Simulation summary

Q: What does r²SCAN give for Ca2MnCu3As4 (space group P-4m2)?
A: The electrons per atom (filled shells, Mn 3d) is 5.6, the band centre from the Fermi level (filled shells, Mn 3d) is -3.38 eV, the electrons per atom (filled shells, Cu 3d) is 9.7, the band centre from the Fermi level (filled shells, Cu 3d) is -3.49 eV, the electrons per atom (filled shells, As 4s) is 1.8 and the band centre from the Fermi level (filled shells, As 4s) is -11.54 eV.

Q: What does r²SCAN give for Ti10VSb5 (space group I422)?
A: The electrons per atom (filled shells, Ti 3d) is 3.0, the band centre from the Fermi level (filled shells, Ti 3d) is -1.41 eV, the electrons per atom (filled shells, V 3d) is 4.0, the band centre from the Fermi level (filled shells, V 3d) is -1.46 eV, the electrons per atom (filled shells, Sb 5s) is 1.5 and the band centre from the Fermi level (filled shells, Sb 5s) is -10.46 eV.

Task: estimate the r²SCAN result for V3Mo2Cr (space group Cmmm).
Answer: electrons per atom (filled shells, V 3d) 3.9, band centre from the Fermi level (filled shells, V 3d) -1.61 eV, electrons per atom (filled shells, Mo 4d) 5.4, band centre from the Fermi level (filled shells, Mo 4d) -2.18 eV, electrons per atom (filled shells, Cr 3d) 5.1 and band centre from the Fermi level (filled shells, Cr 3d) -1.67 eV

Q: What does r²SCAN give for Y2ZnIn2 (space group Amm2)?
A: The electrons per atom (filled shells, Y 4d) is 2.2, the band centre from the Fermi level (filled shells, Y 4d) is -1.77 eV, the electrons per atom (filled shells, Zn 3d) is 9.9, the band centre from the Fermi level (filled shells, Zn 3d) is -7.36 eV, the electrons per atom (filled shells, In 5s) is 1.2 and the band centre from the Fermi level (filled shells, In 5s) is -5.84 eV.